Calculations on CdSr₂BaTe₄ in P2/m with r2SCAN meta-GGA yield a softest optical mode frequency at q = 0 (negative if unstable) of -39.07 cm⁻¹.

Calculations on Sn₂Cd₂S₃Se in R-3m with PET-OMAD-S (machine-learned potential) yield a softest optical mode frequency at q = 0 (negative if unstable) of 52.10 cm⁻¹.

With MACE-MPA-0 (machine-learned potential), we obtain for Ni4In5 in I4/mmm a softest optical mode frequency at q = 0 (negative if unstable) of -79.18 cm⁻¹.

With MACE-MPA-0 (machine-learned potential), we obtain for Hg₃Mg₂SSe₄ in R3m a softest optical mode frequency at q = 0 (negative if unstable) of 17.44 cm⁻¹.

Calculations on Bi₂AlSr in P4/mmm with DFT-LDA yield a softest optical mode frequency at q = 0 (negative if unstable) of -54.48 cm⁻¹.

Calculations on ZnPb₄S₂Se₃ in R-3m with DFT (PBEsol) yield a softest optical mode frequency at q = 0 (negative if unstable) of 35.34 cm⁻¹.

With PET-OMAD-S (machine-learned potential), we obtain for Hg₂SiGe₂ in Cm a softest optical mode frequency at q = 0 (negative if unstable) of 12.95 cm⁻¹.

Calculations on In₄AgPd₃Ca₂ in P-4m2 with MACE-MPA-0 (machine-learned potential) yield a softest optical mode frequency at q = 0 (negative if unstable) of 32.70 cm⁻¹.